First-principles data

Q: What does GGA-PBEsol give for 2H-CuGaO2 in P63/mmc, No. 194 (+1% uniaxial strain along [0001])?
A: The lowest optical phonon at the zone centre (negative if imaginary) is 57.55 cm⁻¹, the mean electronic relative permittivity is 5.974 and the long-wavelength refractive index (mean over directions) is 2.444.

Q: What does r²SCAN give for trigonal Mo2IrO6 in P-3m1, No. 164 (at 5 GPa) (remark: not the ground state)?
A: The lattice constant a is 3.496 Å, the lattice constant c is 8.308 Å, the density is 9.065 g/cm³, the mean distance to the nearest neighbour is 2.089 Å, the shortest distance from Mo to its first shell of neighbours is 2.103 Å and the longest distance from Mo to its first shell of neighbours is 2.136 Å.

Task: estimate the GGA-PBEsol result for tetragonal CoPtNi2Cu4 in I4mm, No. 107.
Answer: lowest optical phonon at the zone centre (negative if imaginary) 109.7 cm⁻¹

Q: What does r²SCAN give for stannite Cu2ZnSiS4 (+1.6% biaxial strain in the (110) plane, other dimensions held)?
A: The mean distance to the nearest neighbour is 2.226 Å, the shortest distance from Zn to its first shell of neighbours is 2.370 Å and the longest distance from Zn to its first shell of neighbours is 2.389 Å.

Q: What does GGA-PBEsol give for Pd10SeS7 in P1?
A: The formation energy is -0.3 eV per atom.

Task: estimate the BEEF-vdW result for orthorhombic W2VSnS8 in Imm2, No. 44 (-0.75% biaxial strain in the (010) plane).
Answer: net magnetic moment 0.1 μB per atom

Task: estimate the MACE-MPA-0 (machine-learned potential) result for Sc3CoIn in P63/mmc (-1.6% uniaxial strain along [1-100]).
Answer: volume 21 Å³ per atom

Task: estimate the HSEsol result for triclinic ordered Ba2Sn0.75Ge0.25P2 in P1, No. 1 (-2.4% biaxial strain in the (001) plane).
Answer: calculated smallest direct gap 0.779 eV

Q: What does HISS give for Ge4Si7C in P3m1 (+0.75% biaxial strain in the (0001) plane)?
A: The calculated smallest direct gap is 0.184 eV, the energy relative to the unstrained cell is 1.558 meV/atom and the mean in-plane stress, positive in tension is 1.723 GPa.

Q: What does HSE12s give for orthorhombic ordered Ga0.5In0.5As in Pmc21, No. 26?
A: The calculated band gap is 0.8 eV.
Experiment gives Ga0.5In0.5As (alloy, F-43m) a band gap of 0.72 eV (polycrystal, 300 K, direct, n = 5e16 to 2.5e18 cm-3, photoconductivity).

Task: estimate the HSE result for wurtzite MgSe (-0.75% uniaxial strain along [11-20]).
Answer: calculated band gap 3.7 eV
When unstrained MgSe (zinc blende, F-43m) is measured, the band gap is 4.05 eV (300 K).

Q: What does HSE06+D3(BJ) give for orthorhombic CS2 in Pbcn, No. 60 (at 6 GPa)?
A: The volume is 19 Å³ per atom.

Q: What does GGA-PBEsol give for CuCl in F-43m (on the lattice of CuBr)?
A: The bulk modulus is 24 GPa.
Measurements on unstrained CuCl (sphalerite, F-43m) find a bulk modulus of 39.3 GPa.

Q: What does HSE give for tetragonal In2BiS in P4/mmm, No. 123?
A: The calculated band gap is 0.0 eV.

Task: estimate the PET-OMAD-S+D3(BJ) (machine-learned potential) result for Cd2As3I in C2/c (+2% biaxial strain in the (010) plane, other dimensions held).
Answer: energy relative to the unstrained cell 5.909 meV/atom and mean in-plane stress, positive in tension 1.779 GPa

Task: estimate the LDA result for tetragonal Pt4CoAl5 in P4/mmm, No. 123 (+4.5% shear strain between [001] and [100]).
Answer: density of states within about 0.2 eV of the Fermi level 0.428 states/eV per atom

Q: What does rev-vdW-DF2 give for orthorhombic InNbF8 in Amm2, No. 38?
A: The formation energy is -2.9 eV per atom.

Task: estimate the r²SCAN result for rhombohedral Ca4Pd2Au in R-3m, No. 166.
Answer: lattice constant a 5.011 Å, lattice constant c 24.54 Å, density 5.322 g/cm³ and mean distance to the nearest neighbour 3.060 Å

Task: estimate the EAM (force field) result for cubic CoFe7 in Fm-3m, No. 225.
Answer: lowest optical phonon at the zone centre (negative if imaginary) 98.41 cm⁻¹

Q: What does AM05 give for Hf2RuGe in P21/m?
A: The density of states within about 0.2 eV of the Fermi level is 0.412 states/eV per atom.

Q: What does AM05 give for Ti4C3O in Cmmm (remark: doubtful: it includes the strain energy of another functional's geometry)?
A: The formation energy is -1.5 eV per atom.

Task: estimate the GGA-PBEsol result for cubic Li6PO5Br in F-43m, No. 216 (+1.5% biaxial strain in the (001) plane).
Answer: energy relative to the unstrained cell 1.339 meV/atom and mean in-plane stress, positive in tension 1.624 GPa

Task: estimate the HISS result for orthorhombic Mn3Al2B2 in Cmmm, No. 65 (spins alternating (001) planes) (remark: doubtful: it includes the strain energy of another functional's geometry).
Answer: energy relative to the ferromagnetic start -446.3 meV per Mn atom

Task: estimate the GGA-PBEsol result for monoclinic In2O3 in C2/m, No. 12 (at 8 GPa).
Answer: calculated band gap 0.8 eV
When In2O3 (Ia-3) at ambient pressure is measured, the band gap is 2.8 eV (indirect).